Simulation summary

According to SCAN+rVV10, tetragonal RhPdBi [P4/nmm, No. 129] has a DOS near EF (about ±0.2 eV) of 0.324 states/eV per atom.
According to r²SCAN, tetragonal Zr₄RuN₄ [I4/m, No. 87] has a DOS near EF (about ±0.2 eV) of 0.439 states/eV per atom.
According to PBEsol, Ti6CoBi [Pm-3] (at 6 GPa) (remark: doubtful: the average over energy may be far from the value at the Fermi level itself, and can even change the other way) has a DOS near EF (about ±0.2 eV) of 1.140 states/eV per atom.
At the PBEsol level, CuFeP2 [P21/m] shows a DOS near EF (about ±0.2 eV) of 0.399 states/eV per atom.